bare Cu(110) slab, MoCl5 adsorbed on a full inhibitor layer of (dimethylamino)trimethylsilane (bound by SiMe3(NMe2) → SiC5H14N* + ½ H2; 1.9 per nm²), less one molecule per cell,, simulation cell cross-section 1.08 nm² by r²SCAN+rVV10 (remark: the inhibitors move aside, over an unknown barrier) -> minimum interatomic distance between Cl of the adsorbed molecule and Cu of the substrate surface 2.23 Å, height of the precursor Mo atom above the topmost heavy atom of the undisturbed layer -2.5 Å, net Bader charge on the adsorbed molecule -1.35 e